DFT results

[ωB97M-V//r2SCAN+rVV10] AlMe3 adsorbed on bare Ge(111), with adatoms and rest atoms (2×2), coverage 0.60 per nm², reacted: split into AlC2H6 (on Ge) and CH3 (on Ge), 1 Al-C bond opened (remark: the same calculation in r2SCAN+rVV10 missed its lab check; counts from the monomer, though the vapour can be largely dimers; other products may be lower): E_ads for reactive adsorption from the gas phase (negative if exothermic) = -1.94 eV
[rev-vdW-DF2//r2SCAN+rVV10] hexafluoroacetylacetone (enol) adsorbed on bare monoclinic ZrO2(-111), coverage 0.75 per nm², reacted: split into C5HO2F6 (on Zr) and H (on O), 1 O-H bond opened (remark: not checked against measurements; other products may be lower): E_ads for reactive adsorption from the gas phase (negative if exothermic) = -2.31 eV
[r2SCAN+rVV10] SiH2Cl2 on the bare rhodium (111) surface, coverage 1.01 per nm², reacted: split into SiCl2 (on Rh) and 2 × H (on Rh), 2 Si-H bonds opened (remark: this method missed its lab check): E_ads for reactive adsorption from the gas phase (negative if exothermic) = -3.51 eV
[vdW-DF2] AlMe2Cl adsorbed on bare CoSi2(111), ending in a Si-Co-Si trilayer, coverage 0.91 per nm², reacted: split into AlCH3Cl (on Co and Si) and CH3 (on Si), 1 Al-C bond opened (remark: not checked against measurements; counts from the monomer, though the vapour can be largely dimers; other products may be lower): E_ads for reactive adsorption from the gas phase (negative if exothermic) = -1.22 eV
[RPBE-D3//r2SCAN+rVV10] MeOH adsorbed on bare bixbyite Y2O3(111), coverage 0.52 per nm², reacted: split into CH3O (on Y) and H (on O), 1 O-H bond opened (remark: other products may be lower): E_ads for reactive adsorption from the gas phase (negative if exothermic) = -2.06 eV
[RPBE-D3//r2SCAN+rVV10] SiH2(NHtBu)2 adsorbed on bare monoclinic HfO2(-111), coverage 0.76 per nm², reacted: split into SiC4H12N (on Hf and O) and C4H10N (on Hf), 1 Si-N bond opened (remark: not checked against measurements; other products may be lower): E_ads for reactive adsorption from the gas phase (negative if exothermic) = -2.18 eV
[r2SCAN+rVV10] F2 adsorbed on bare W(110), coverage 0.88 per nm², reacted: split into 2 × F (on W), 1 F-F bond opened (remark: this method missed its lab check): E_ads for reactive adsorption from the gas phase (negative if exothermic) = -8.39 eV
[r2SCAN+rVV10] SiH2(NEt2)2 adsorbed on dried amorphous SiO2, with strained, exposed Si and 1.4 free OH per nm², coverage 0.69 per nm², reacted: split into SiC4H12N (on O) and C4H10N (on Si), 1 Si-N bond opened (remark: this method missed its lab check; one small patch, and a learned potential made the glass; the surface is metastable, as it has a lower form; other products may be lower): E_ads for reactive adsorption from the gas phase (negative if exothermic) = -3.87 eV
[HSE06-D3//r2SCAN+rVV10] Si(OEt)4 adsorbed on Si(100)-(2×1), with one F on each dimer atom, coverage 0.85 per nm², reacted: split into SiC6H15O3F (with F from the surface, unbound) and C2H5O (on Si), 1 Si-O bond opened (remark: not checked against measurements; other products may be lower): E_ads for reactive adsorption from the gas phase (negative if exothermic) = -1.03 eV
[rev-vdW-DF2//r2SCAN+rVV10] GaMe3 adsorbed on Si0.5Ge0.5(100)-(2×1), with one H on each dimer atom, coverage 0.82 per nm², reacted: split into GaC2H6 (on Ge) and CH3 (on Si), 1 Ga-C bond opened (remark: not checked against measurements; one random arrangement of the alloy; other products may be lower): E_ads for reactive adsorption from the gas phase (negative if exothermic) = -0.77 eV
[r2SCAN+rVV10] (benzene)(1,3-cyclohexadiene)ruthenium adsorbed on Mo(110), with half a layer of O in threefold hollows (2×1), coverage 0.89 per nm², reacted: split into RuC6H8 (on Mo and O) and C6H6 (unbound), 6 Ru-C bonds opened (remark: not checked against measurements; other products may be lower): E_ads for reactive adsorption from the gas phase (negative if exothermic) = -2.25 eV
[r2SCAN+rVV10] SiCl4 adsorbate on a clean wurtzite ZnO(10-10) slab, coverage 0.75 per nm², reacted: split into SiCl3 (on O and Zn) and Cl (on Zn), 1 Si-Cl bond opened (remark: not checked against measurements; other products may be lower): E_ads for reactive adsorption from the gas phase (negative if exothermic) = -2.75 eV